compound	space group	case	method	E_surf [J/m2]
BeTl2GeTe4	I-42m, #121	(001) surface, 9.8-Å-thick slab	r2SCAN	0.52
YMnPdSi2	I-4m2, #119	(100) surface, 8.0-Å-thick slab	r2SCAN	1.22
ordered LaSe0.8S0.2	I4/mmm, #139	(100) surface, 8.5-Å-thick slab	PBEsol	1.02
Y2Au2Pb	P42/mnm, #136	(100) surface, 15.9-Å-thick slab	PBEsol	1.29
Ta2NbWC2	P3m1, #156	(11-20) surface, 9.3-Å-thick slab	PBEsol	3.74
PtNiAl2	Fm-3m, #225	(110) surface, 8.4-Å-thick slab	r2SCAN	1.40
SrMg3La2	P4/mmm	(101) surface, 15.1 Å film	r2SCAN	0.83
Nb2Rh3Zn	P4/mmm, #123	(110) surface, 4.1-Å-thick slab	PBEsol	2.33